Computed values

Formula & Space group & Case & Functional & Remark & Result & observed \\
\hline
Hf3ZrC3N & No. 160 & point defect P(C) (site 3 of 3), 1 of 12 replaced & PBEsol & - & lattice parameter a 3.282 Å; c-axis lattice parameter 32.05 Å; average distance from the impurity site to the 6 nearest atoms 2.434 Å; ΔV_atom/V_atom 2.587 % & - \\
A15 V3Si & Pm-3n & Hf substituting for V, 1 in 24 & r2SCAN & - & lattice parameter a 4.714 Å; average distance from the impurity site to the 14 nearest atoms 2.803 Å; ΔV_atom/V_atom 2.056 % & - \\
Bi2RuFeO6 & R3 & Pt substituting for Ru, 1 in 4 & PBE & not the ground state & lattice parameter a 5.673 Å; c-axis lattice parameter 13.91 Å; average distance from the impurity site to the 6 nearest atoms 2.063 Å; ΔV_atom/V_atom 0.742 % & - \\
BaSrBi & I4/mmm & - & PBEsol & - & lattice parameter a 5.080 Å; c-axis lattice parameter 18.55 Å; ρ_calc 6.020 g/cm^3; average nearest-neighbor distance 3.428 Å; shortest interatomic contact 3.347 Å & - \\
MgCr2O4 & No. 227 & - & r2SCAN & not the ground state & lattice parameter a 8.358 Å & a = 8.333 Å (picrochromite, spinel, 299 K, X-ray diffraction) \\
In2BP2As & No. 119 & - & r2SCAN & - & lattice parameter a 3.815 Å; c-axis lattice parameter 17.46 Å & - \\
V3Co2NiSi3 & No. 156 & point defect Mn(Ni), 1 of 4 replaced & PBE & - & lattice parameter a 3.840 Å; c-axis lattice parameter 9.578 Å; average distance from the impurity site to the 8 nearest atoms 2.362 Å; ΔV_atom/V_atom 0.086 % & - \\
Li2ZnGeO4 & No. 12 & - & PBEsol & - & lattice parameter a 9.754 Å; cell length b 2.910 Å; c-axis lattice parameter 5.139 Å; ρ_calc 5.016 g/cm^3; average nearest-neighbor distance 1.969 Å; angle between the a and c axes of the conventional cell 101.4 ° & - \\
RuAl2 & No. 70 & point defect Hg(Al), 1 of 16 replaced & r2SCAN & - & lattice parameter a 4.727 Å; cell length b 8.035 Å; c-axis lattice parameter 8.870 Å; average distance from the impurity site to the 10 nearest atoms 2.723 Å; ΔV_atom/V_atom 2.245 % & - \\
baddeleyite-type TiO2 & - & - & PBEsol & - & lattice parameter a 4.783 Å; cell length b 4.867 Å; c-axis lattice parameter 5.004 Å; ρ_calc 4.624 g/cm^3; average nearest-neighbor distance 1.914 Å; angle between the a and c axes of the conventional cell 100.0 ° & density = 4.72 g/cm³ (akaogiite) \\
SiO2 & I-4 & - & PBE & - & lattice parameter a 8.843 Å; c-axis lattice parameter 5.086 Å; ρ_calc 2.007 g/cm^3; average nearest-neighbor distance 1.624 Å; shortest interatomic contact 1.622 Å & SiO2 (phase not stated): density = 2.6 g/cm³ (not fused silica) \\
CuGaSSe & No. 9 & point defect Br(S), doped at 1 in 8, biaxially strained by +0.75% in the (001) plane (tetragonal {001}) & PBE & - & lattice parameter a 7.865 Å; cell length b 7.868 Å; c-axis lattice parameter 6.810 Å; average distance from the impurity site to the 4 nearest atoms 2.702 Å; ΔV_atom/V_atom 2.610 % & - \\